Task: estimate the r²SCAN with HSE06 band edges result for WIr on GaN(10-10) (remark: this method failed its lab check).
Answer: electron Schottky barrier 1.05 eV and hole Schottky barrier 2.10 eV

Q: What does r²SCAN with HSE06 band edges give for ErPt2 on GaN(000-1) (remark: this method failed its lab check; 4f levels left out)?
A: The electron Schottky barrier is 0.03 eV and the hole Schottky barrier is 3.13 eV.

Q: What does r²SCAN with HSE06 band edges give for the Zr$_{3}$Au–Ga$_{2}$AsP(001) interface (remark: this method failed its lab check)?
A: The electron Schottky barrier is 0.65 eV and the hole Schottky barrier is 1.16 eV.

Q: What does r²SCAN with hybrid band edges give for amorphous Y0.8B0.2O1.09N0.27 on GaN (remark: a learned potential made the glass; this method failed a lab check: barrier for electrons)?
A: The electron tunneling barrier is 1.282 eV.